compound, symmetry, method, result
ZnSr2BaSb2O, "I4mm, tetragonal", DFT (PBEsol), formation energy per atom -1.1 eV/atom
ScGe2BiTe5, "R3m, rhombohedral", optPBE-vdW, "calculated direct gap E_g,dir 0.559 eV"